PBEsol run on S7Sc5 (C2/m, monoclinic) finished: formation energy = -2.0 eV per atom
r²SCAN run on CeCoZn2 (Cmcm, orthorhombic) finished: formation energy = -0.2 eV per atom